Computed values

Compound & System & Functional & Remark & Chemical shift ΔE$_b$ of the fluorine 1s binding energy relative to fluorine bonded to xenon in XeF$_2$ vapour [eV] & F 1s BE shift due to final-state effects, referenced to F bound to Xe in XeF$_2$ vapor [eV] \\
\hline
hydroxylated monoclinic HfO2(001), with 7.6 bridging OH per nm² & F atom (bonded to Xe, and to Hf of the surface) of intact adsorbed XeF2, coverage 0.95 per nm² & r2SCAN ΔSCF on r2SCAN+rVV10 geometries & not checked against measurements; at best metastable, as a reacted form is lower; less sure, as electrons probably drifted into a level that the hole pulls down & -0.69 & -1.65 \\